Computed values

Within r²SCAN+rVV10, the etch step SF4(g) → F (on 1 Si) + SF3 (on 1 Si) (SF4 breaking its S-F bond) on bare Si(100), with buckled dimers (p(2×2)) (1.18 nm² cell) is found to have an out-of-plane dipole change per cell with the reaction products still adsorbed (relative to the surface before reaction, positive outwards) of -0.24 e Å.